First-principles data

With PBEsol, we obtain for Cu2 Hg1 S1 Se3 Sn1 in Aem2 a reflectivity R(λ = 589 nm) of 29.50 %, a refractive index at a wavelength of 589 nm of 2.866, an imaginary refractive index (589 nm) of 1.146, a refractive index at a wavelength of 193 nm of 1.861 and an imaginary refractive index (193 nm) of 1.920.
With PBEsol, we obtain for Cu1 Te2 Zr6 in P-62m a formation energy of -0.6 eV/atom.
Calculations on Al3 As8 Ga3 In2 in P3m1 (ordered, space group P3m1, 40% unlike pairs) with HSE12s yield a calculated band-gap energy of 1.1 eV.
Calculations on C1 Mn6 in P-31m with PBEsol yield a lowest zone-centre optic mode frequency (negative when imaginary) of 189.4 cm⁻¹.
Calculations on S5 Se3 Sn2 Zr2 in P3m1 (pressure: 2 GPa) with rev-vdW-DF2 yield a calculated min. direct gap of 1.082 eV.
Calculations on Cd3GeS3Te in Amm2 with GLLB-SC yield a hole effective mass mh* harmonically averaged over directions of 0.707 m₀.
With PBEsol, we obtain for Cu1 Ga1 Pd1 Pt1 in P4mm (remark: without LO-TO splitting) a top zone-centre optical mode of 220 cm⁻¹.
Calculations on Br1 Ga2 I1 in C2/m (-0.8% equibiaxial strain in (001)) with rev-vdW-DF2 yield a volume of 35 Å³/atom.